DFT results

At the rev-vdW-DF2 level, TiBr₄ on the bare molybdenum (110) surface (undissociated, 0.89 molecules/nm²) (remark: partly dissociated, with a bond stretched by over 18%; at best metastable, as a reacted form is lower in r2SCAN+rVV10) shows a shortest Ti-Mo bond length between adsorbate and surface of 2.51 angstrom.